At the rev-vdW-DF2 level, a sheet of Bi2Te3 (two layers, turned 180°, Te over Te) shows an ionization potential of 5.32 eV.